crystal; symmetry; method; mean density of states in a window of roughly ±0.2 eV centred on EF [states/eV per atom]; Voigt–Reuss–Hill shear modulus [GPa]; VRH Young's modulus [GPa]; elastic stiffness coefficient c11 [GPa]; elastic stiffness coefficient c12 [GPa]; elastic stiffness coefficient c44 [GPa]
Nb₆IrNi; #200; HSE06; 0.465; 99.54; 260.0; 427.2; 121.6; 74.21